Calculations on neutral antisite Pd on the Co sublattice in Co3PdNi3 [R3] (28 atoms per supercell, pure elements as reference) with MACE-MPA-0 (machine-learned potential) yield a defect formation enthalpy ΔH_f of 0.15 eV.

With r2SCAN meta-GGA, we obtain for a neutral Ga vacancy in Ag4GaSn [C2/m] (24 atoms per supercell, pure elements as reference) a defect formation enthalpy ΔH_f of 0.71 eV.

With r2SCAN meta-GGA, we obtain for a neutral S vacancy (site 3 of 3) in TiSn3S7Se [R3m] (24-atom cell, from the pure elements) a defect formation enthalpy ΔH_f of 1.42 eV.

Calculations on a neutral Sb vacancy (site 1 of 2) in B7P4AsSb2 [Cm] (28 atoms per supercell, pure elements as reference) with DFT-LDA (remark: doubtful: it includes the strain energy of another functional's geometry) yield a defect formation enthalpy ΔH_f of 4.20 eV.

Calculations on neutral H in an interstitial position in YNi4Cu8 [C2/m] (26 atoms per supercell, pure elements as reference) with PET-OMat-S (machine-learned potential) yield a defect formation enthalpy ΔH_f of 0.04 eV.

Calculations on neutral antisite Cd on the Hg sublattice (site 1 of 2) in CdHg2Zn3Te6 [Pm] (24 atoms per supercell, pure elements as reference) with r2SCAN meta-GGA yield a defect formation enthalpy ΔH_f of -0.74 eV.

With vdW-DF, we obtain for a neutral Ba interstitial in Ba2CdSe2F2 [P-4m2] (28-atom cell, from the pure elements) (remark: doubtful: it includes the strain energy of another functional's geometry) a defect formation enthalpy ΔH_f of 0.93 eV.

Calculations on neutral interstitial Pt in Pt3Ag3Te8 [R-3m] (28 atoms per supercell, pure elements as reference) with SevenNet-0 (machine-learned potential) yield a defect formation enthalpy ΔH_f of 0.20 eV.

Calculations on neutral antisite Ga on the Sc sublattice (14-fold site) in Sc4CoZnGa2 [R-3m] (32 atoms per supercell, pure elements as reference) with DFT (PBEsol) yield a defect formation enthalpy ΔH_f of 0.85 eV.

With DFT (PBEsol), we obtain for neutral interstitial Sn in Pb4Cd3SnSe8 [Pm] (32 atoms per supercell, pure elements as reference) (remark: doubtful: a label or description may not fit the structure that was computed) a defect formation enthalpy ΔH_f of 1.72 eV.

With r2SCAN meta-GGA, we obtain for a neutral Se vacancy (site 2 of 2) in a sheet of Zr3S2Se4 (27 atoms per supercell, pure elements as reference) (remark: doubtful) a defect formation enthalpy ΔH_f of 3.18 eV.

Calculations on a neutral Ge vacancy (4-fold site) in Fe2Ge3 [P-4c2] (40-atom cell, Ge-rich) with PET-OMat-S (machine-learned potential) yield a defect formation enthalpy ΔH_f of 2.12 eV.

With HSE06 hybrid DFT, we obtain for a neutral Pd vacancy (site 3 of 3) in Y2Pd4GaSn3 [P-4m2] (30 atoms per supercell, pure elements as reference) (remark: doubtful: it includes the strain energy of another functional's geometry) a defect formation enthalpy ΔH_f of 1.45 eV.

Calculations on a neutral Cd vacancy (site 1 of 2) in CdSnSe2 [P-1] (24 atoms per supercell, pure elements as reference) with rev-vdW-DF2 (remark: doubtful: it includes the strain energy of another functional's geometry) yield a defect formation enthalpy ΔH_f of 1.15 eV.

Calculations on neutral antisite Cu on the Cr sublattice in CrCu7 [Fm-3m] (32-atom simulation cell, Cu-rich chemical potentials) with PET-OMat-S (machine-learned potential) yield a defect formation enthalpy ΔH_f of -0.03 eV.

With PET-OMat-S (machine-learned potential), we obtain for a neutral Ni vacancy (next to 6 Al and 2 Ti) in TiCoNi4Al4 [P1] (30 atoms per supercell, pure elements as reference) a defect formation enthalpy ΔH_f of 1.28 eV.

Calculations on neutral O in an interstitial position in NiCu5In2 [P4/mmm] (32 atoms per supercell, pure elements as reference) with r2SCAN meta-GGA yield a defect formation enthalpy ΔH_f of -0.49 eV.

Calculations on neutral antisite Mg on the Ge sublattice in YbMgGe [Pnma] (24 atoms per supercell, pure elements as reference) with MACE-MPA-0 (machine-learned potential) yield a defect formation enthalpy ΔH_f of 2.61 eV.

Calculations on a neutral Se vacancy (next to 2 Mn and 1 Sn) in MnSnSe4 [C2/m] (36 atoms per supercell, pure elements as reference) with PET-OMat-S (machine-learned potential) (remark: doubtful: it includes the strain energy of another functional's geometry) yield a defect formation enthalpy ΔH_f of 0.88 eV.

Calculations on a neutral Te-on-Cd antisite (next to 2 Se and 2 Te) in Cd2Hg2SeTe3 [Amm2] (32-atom cell, from the pure elements) with TPSS (remark: doubtful: it includes the strain energy of another functional's geometry) yield a defect formation enthalpy ΔH_f of 2.47 eV.

With r2SCAN+rVV10, we obtain for neutral interstitial Cr in AgTl2CrCl6 [C2/m] (30 atoms per supercell, pure elements as reference) (remark: doubtful: it includes the strain energy of another functional's geometry) a defect formation enthalpy ΔH_f of 0.67 eV.

Calculations on a neutral Pd vacancy (next to 4 Mg and 8 Pd) in MgTaPd6 [P4/mmm] (32 atoms per supercell, pure elements as reference) with r2SCAN meta-GGA yield a defect formation enthalpy ΔH_f of 1.74 eV.

With DFT (PBEsol), we obtain for a neutral Pt vacancy (next to 1 P) in Y2Pt6P [C2/m] (36-atom cell, from the pure elements) a defect formation enthalpy ΔH_f of 1.82 eV.

With r2SCAN meta-GGA, we obtain for a neutral Cd vacancy (site 2 of 4) in Mg2Cd4ZnSe7 [R3m] (42 atoms per supercell, pure elements as reference) a defect formation enthalpy ΔH_f of 3.96 eV.

Calculations on a neutral Hf vacancy (site 3 of 3) in Hf3TaNb3C7 [Cm] (42-atom cell, from the pure elements) with DFT (PBEsol) yield a defect formation enthalpy ΔH_f of 6.89 eV.

With PET-OMat-S (machine-learned potential), we obtain for neutral antisite Au on the Ga sublattice in ScAuGa [P6_3/mmc] (36 atoms per supercell, pure elements as reference) a defect formation enthalpy ΔH_f of 0.10 eV.

Calculations on a neutral Nb vacancy (site 3 of 3) in Ta3Nb5 [P4/mmm] (32-atom simulation cell, Nb-rich chemical potentials) with r2SCAN meta-GGA yield a defect formation enthalpy ΔH_f of 3.05 eV.

Calculations on a neutral K vacancy in KBC4N4 [I4_1/a] (40 atoms per supercell, pure elements as reference) with HSE06 hybrid DFT (remark: doubtful: it includes the strain energy of another functional's geometry) yield a defect formation enthalpy ΔH_f of 8.02 eV.

Calculations on neutral H in an interstitial position in NbWMo2C2 [P2_1] (24 atoms per supercell, pure elements as reference) with HSE06 hybrid DFT (remark: doubtful: it includes the strain energy of another functional's geometry) yield a defect formation enthalpy ΔH_f of 0.12 eV.

Calculations on a neutral O vacancy (next to 1 W) in Sr2WAgO6 [C2/m] (30-atom cell, from the pure elements) with HSE06 hybrid DFT (remark: doubtful: it includes the strain energy of another functional's geometry) yield a defect formation enthalpy ΔH_f of -0.11 eV.

Calculations on a neutral Hf vacancy in HfRh4Zn2Ga [P4/mmm] (32 atoms per supercell, pure elements as reference) with PET-OMAD-S (machine-learned potential) yield a defect formation enthalpy ΔH_f of 4.62 eV.

Calculations on a neutral Sc vacancy in MgSc2Au [P4/mmm] (32 atoms per supercell, pure elements as reference) with DFT (PBEsol) yield a defect formation enthalpy ΔH_f of 1.47 eV.